LDA predicts that Ag3Pd2Sn (C2, #5) has a computed VBM–CBM gap of 0.00 eV. r²SCAN predicts that neutral Va_Se (site 2 of 2) in CsRbLi2Se2 (P4mm, #99) (48-atom cell, from the pure elements) has an energy of formation of 5.01 eV.